Computed values

melt-quenched amorphous GeSbS (atomic ratio Ge:Sb:S = 8:55:37) by r2SCAN with HSE06's shift (remark: a learned potential made the glass; this method failed a lab check: Tauc gap, between like materials) → theoretical Tauc gap 0.629 eV
amorphous Al79Ti13Zr8 oxide by r2SCAN with HSE06's shift (remark: a learned potential made the glass) → theoretical Tauc gap 4.51 eV, refractive index at 633 nm 1.813
melt-quenched amorphous Si–Zr–Ca–O (23.9 at.% Si, 7.8 at.% Zr, 2.4 at.% Ca and 65.9 at.% O) by r2SCAN with HSE06's shift (remark: a learned potential made the glass) → theoretical Tauc gap 5.92 eV, refractive index at 633 nm 1.641
melt-quenched amorphous Y–Ta–O (33.6 at.% Y, 4.6 at.% Ta and 61.8 at.% O) by r2SCAN with HSE06's shift (remark: a learned potential made the glass) → theoretical Tauc gap 5.12 eV, refractive index at 633 nm 2.009
amorphous Al81Ta7Hf6La6 oxide by r2SCAN with HSE06's shift (remark: a learned potential made the glass) → theoretical Tauc gap 5.49 eV, refractive index at 633 nm 1.779
melt-quenched amorphous GaSbSe (atomic ratio Ga:Sb:Se = 24:18:58) by r2SCAN with HSE06's shift (remark: a learned potential made the glass; this method failed a lab check: Tauc gap, between like materials) → theoretical Tauc gap 1.45 eV
glassy Si-Te-Sb (33 at.% Te and 22 at.% Sb, balance Si) by r2SCAN with HSE06's shift (remark: a learned potential made the glass; this method failed a lab check: Tauc gap, between like materials) → theoretical Tauc gap 0.594 eV
melt-quenched amorphous GeSiTe (atomic ratio Ge:Si:Te = 32:33:35) by r2SCAN with HSE06's shift (remark: a learned potential made the glass; this method failed a lab check: Tauc gap, between like materials) → theoretical Tauc gap 0.660 eV
melt-quenched amorphous Si–Ta–Zr–La–O (8.9 at.% Si, 8.9 at.% Ta, 7.9 at.% Zr, 7.3 at.% La and 66.9 at.% O) by r2SCAN with HSE06's shift (remark: a learned potential made the glass) → theoretical Tauc gap 5.16 eV, refractive index at 633 nm 1.945
amorphous Ti61Hf26Nb13 oxide by r2SCAN with HSE06's shift (remark: a learned potential made the glass) → theoretical Tauc gap 4.14 eV, refractive index at 633 nm 2.286
melt-quenched amorphous Al–Hf–Zr–O (19.8 at.% Al, 8.8 at.% Hf, 8.1 at.% Zr and 63.4 at.% O) by r2SCAN with HSE06's shift (remark: a learned potential made the glass) → theoretical Tauc gap 5.58 eV, refractive index at 633 nm 1.915
melt-quenched amorphous Al–Mg–Y–O (27.8 at.% Al, 10.5 at.% Mg, 3.8 at.% Y and 57.9 at.% O) by r2SCAN with HSE06's shift (remark: a learned potential made the glass) → theoretical Tauc gap 5.32 eV, refractive index at 633 nm 1.702
melt-quenched amorphous Si–Al–Na–B–O (20 at.% Si, 7.7 at.% Al, 6.2 at.% Na, 4.6 at.% B and 61.5 at.% O) by r2SCAN with HSE06's shift (remark: a learned potential made the glass) → theoretical Tauc gap 6.76 eV, refractive index at 633 nm 1.479
melt-quenched amorphous Si–Ca–O–N (32.3 at.% Si, 7.6 at.% Ca, 36.1 at.% O and 24.1 at.% N) by r2SCAN with HSE06's shift (remark: a learned potential made the glass) → theoretical Tauc gap 5.05 eV, refractive index at 633 nm 1.766
melt-quenched amorphous Si–Al–B–O–N (24.3 at.% Si, 8.6 at.% Al, 6.3 at.% B, 40.1 at.% O and 20.7 at.% N) by r2SCAN with HSE06's shift (remark: a learned potential made the glass) → theoretical Tauc gap 5.50 eV, refractive index at 633 nm 1.696
melt-quenched amorphous Si–B–Zn–O (29.7 at.% Si, 2.4 at.% B, 2.4 at.% Zn and 65.5 at.% O) by r2SCAN with HSE06's shift (remark: a learned potential made the glass) → theoretical Tauc gap 6.85 eV, refractive index at 633 nm 1.495
melt-quenched amorphous Ta–La–Al–O (18.6 at.% Ta, 10.4 at.% La, 3.6 at.% Al and 67.4 at.% O) by r2SCAN with HSE06's shift (remark: a learned potential made the glass) → theoretical Tauc gap 4.99 eV, refractive index at 633 nm 2.041
melt-quenched amorphous GeAsSeS (atomic ratio Ge:As:Se:S = 23:29:24:24) by r2SCAN with HSE06's shift (remark: a learned potential made the glass; this method failed a lab check: Tauc gap, between like materials) → theoretical Tauc gap 1.37 eV
amorphous Al71Zr22Ti7 oxide by r2SCAN with HSE06's shift (remark: a learned potential made the glass) → theoretical Tauc gap 4.67 eV, refractive index at 633 nm 1.855
melt-quenched amorphous GeSbTe (atomic ratio Ge:Sb:Te = 21:20:59) by r2SCAN with HSE06's shift (remark: a learned potential made the glass; this method failed a lab check: Tauc gap, between like materials) → theoretical Tauc gap 0.633 eV
melt-quenched amorphous Zr–Hf–La–O–N (20.6 at.% Zr, 15.6 at.% Hf, 2.7 at.% La, 30.6 at.% O and 30.6 at.% N) by r2SCAN with HSE06's shift (remark: a learned potential made the glass) → theoretical Tauc gap 3.01 eV, refractive index at 633 nm 2.576
melt-quenched amorphous Si–Mg–Al–Ca–O (19.5 at.% Si, 8.8 at.% Mg, 8 at.% Al, 1.9 at.% Ca and 61.8 at.% O) by r2SCAN with HSE06's shift (remark: a learned potential made the glass) → theoretical Tauc gap 6.28 eV, refractive index at 633 nm 1.587
amorphous Si57Ca17Al14Ti12 oxide by r2SCAN with HSE06's shift (remark: a learned potential made the glass) → theoretical Tauc gap 4.86 eV, refractive index at 633 nm 1.628
melt-quenched amorphous GaSbTeSe (atomic ratio Ga:Sb:Te:Se = 24:18:25:33) by r2SCAN with HSE06's shift (remark: a learned potential made the glass; this method failed a lab check: Tauc gap, between like materials) → theoretical Tauc gap 1.21 eV